Calculated properties

HeCoF₃ (space group I4/mcm, tetragonal)
functional: r2SCAN+U
formation enthalpy: -1.68 eV/atom

copper cobaltite (space group I4₁/amd, tetragonal)
functional: r2SCAN
ρ_calc: 6.35 g/cc
energy above the lowest-energy combination of other phases: -24 meV atom⁻¹
crystal binding energy relative to isolated atoms: 4.72 eV/atom

Rb₂NbCl₆ (space group I4/mmm, tetragonal)
functional: r2SCAN+rVV10
calculated minimum direct energy gap: 0.40 eV

Na₂Fe₂MoO₅ (space group P-1, triclinic)
functional: r2SCAN+U
formation enthalpy: -1.76 eV/atom

B₈Se₁₂S₃I₆ (space group P2₁/m, monoclinic)
functional: r2SCAN
magnetic moment per atom: 0.00 Bohr magnetons per atom

VF4 (space group P21/c)
functional: r2SCAN+U
max. AM spin splitting: 0.03 eV
average altermagnetic (AM) splitting of opposite-spin bands: 0.011 eV
energy gain of the most stable altermagnetic configuration over the lowest non-altermagnetic one: 0.0 meV per magnetic atom

Ca4MnO5 (space group I4/m)
functional: r2SCAN+U
atomic volume: 13.2 Å3/atom

CsRbPt (space group F-43m, cubic)
functional: HSE06
calculated minimum direct energy gap: 2.26 eV